| formula | system | method | remark | metastable ε(6+/5+) − E_v [eV] |
|---|---|---|---|---|
| monoclinic HfO2 | S dopant on an O site paired with the Cu interstitial (S_{O}–Cu_{i}) | r²SCAN | S_O–Cu_i(+6) may not be converged; a level of S_O–Cu_i may be missing | 0.37 |